Rh5Y2P2 (P4/mmm), neutral vacancy on the P sublattice (V_P), 36-site supercell | MVS | electronic density of states near the Fermi level (within about 0.4 eV): 0.558 states/eV per atom
Zr5CuSb3 (P63/mcm), Li substituting for Cu, 1 in 4 | r²SCAN | electronic density of states near the Fermi level (within about 0.4 eV): 0.572 states/eV per atom
Mg8SrBa3 (P3m1), La-on-Ba substitution (La_Ba) (next to 3 Ba, 12 Mg and 1 Sr), substituted fraction x = 1/9 | HSE | electronic density of states near the Fermi level (within about 0.4 eV): 0.690 states/eV per atom
Pt3SnSSe7 (P3m1), neutral interstitial O (O_i), 48-site supercell | LDA | electronic density of states near the Fermi level (within about 0.4 eV): 0.188 states/eV per atom
Sn2Ge3 (I4_1), neutral Ge-on-Sn antisite defect (Ge_Sn), 30-site supercell | LDA | electronic density of states near the Fermi level (within about 0.4 eV): 0.066 states/eV per atom
Zn6AgTi (P4/mmm), Zr-on-Ti substitution (Zr_Ti), substituted fraction x = 1/4 | r²SCAN | electronic density of states near the Fermi level (within about 0.4 eV): 0.332 states/eV per atom
Nb2TiZrGe2 (Fmm2) | r²SCAN | electronic density of states near the Fermi level (within about 0.4 eV): 0.534 states/eV per atom
CuCo2Nb (Fm-3m), neutral vacancy on the Co sublattice (V_Co), 32-site supercell | OFR2 | electronic density of states near the Fermi level (within about 0.4 eV): 0.650 states/eV per atom
Al6Ni2Pt3Co (C2/m), Ge-on-Al substitution (Ge_Al) (next to 2 Co, 2 Ni and 4 Pt), substituted fraction x = 1/12 | r²SCAN (remark: not the ground state) | electronic density of states near the Fermi level (within about 0.4 eV): 0.343 states/eV per atom | spin polarisation of the electronic states near the Fermi level: -7.36 % | total spin moment per cell: 3.064 μB | largest local magnetic moment (spin contribution): 1.471 μB
Ni2BaGe (P6_3/mmc), As-on-Ge substitution (As_Ge), substituted fraction x = 1/8 | HISS | electronic density of states near the Fermi level (within about 0.4 eV): 0.480 states/eV per atom
Nb3B2 (P4/mbm), Ga substituting for B, 1 in 12 | HSE | electronic density of states near the Fermi level (within about 0.4 eV): 0.255 states/eV per atom
Nb3TaZr4N8 (Amm2) | GGA-PBEsol | electronic density of states near the Fermi level (within about 0.4 eV): 0.390 states/eV per atom
TiMo (Pmmn) | r²SCAN | electronic density of states near the Fermi level (within about 0.4 eV): 0.950 states/eV per atom
BiPd2Te3 (P-3m1) | HSEsol | electronic density of states near the Fermi level (within about 0.4 eV): 0.393 states/eV per atom
dipalladium silicide (P-62m), Al-on-Pd substitution (Al_Pd) (11-fold site), 2.78% Al substitution | vdW-DF3-opt2 | electronic density of states near the Fermi level (within about 0.4 eV): 0.166 states/eV per atom
Fe4CoAl (P4/mmm), neutral Fe-on-Al antisite, 24-atom cell | r²SCAN | electronic density of states near the Fermi level (within about 0.4 eV): 0.560 states/eV per atom | spin polarisation of the electronic states near the Fermi level: -45.33 % | total spin moment per cell: 51.78 μB | largest local magnetic moment (spin contribution): 2.934 μB
PdYMg2 (Cmcm), Au-on-Pd substitution (Au_Pd), substituted fraction x = 1/6 | AM05 | electronic density of states near the Fermi level (within about 0.4 eV): 0.580 states/eV per atom
Ni8N (Fm-3m) | r²SCAN | electronic density of states near the Fermi level (within about 0.4 eV): 1.194 states/eV per atom | spin polarisation of the electronic states near the Fermi level: -54.38 % | largest local magnetic moment (spin contribution): 0.821 μB
Ga3Ag5Sr2 (P-4m2) | r²SCAN | electronic density of states near the Fermi level (within about 0.4 eV): 0.319 states/eV per atom
Nb2Zr3Hf3N8 (C2/m), neutral interstitial C (C_i), 48-site supercell | r²SCAN | electronic density of states near the Fermi level (within about 0.4 eV): 0.295 states/eV per atom
ZnNi6Mn (P-6m2), neutral interstitial H (H_i), 24-site supercell | r²SCAN | electronic density of states near the Fermi level (within about 0.4 eV): 0.703 states/eV per atom | spin polarisation of the electronic states near the Fermi level: -47.94 % | total spin moment per cell: 20.74 μB | largest local magnetic moment (spin contribution): 3.645 μB
PtZr2Si2 (Immm), neutral Zr-on-Si antisite defect (Zr_Si), 35-site supercell | r²SCAN+SOC | electronic density of states near the Fermi level (within about 0.4 eV): 0.505 states/eV per atom
Zr4CN3 (P-1), neutral C-on-N antisite defect (C_N) (site 3 of 3), 32-site supercell | GGA-PBEsol | electronic density of states near the Fermi level (within about 0.4 eV): 0.274 states/eV per atom
Sn4ZnRh2 (R-3m), Ga-on-Zn substitution (Ga_Zn), substituted fraction x = 1/4 | r²SCAN | electronic density of states near the Fermi level (within about 0.4 eV): 0.405 states/eV per atom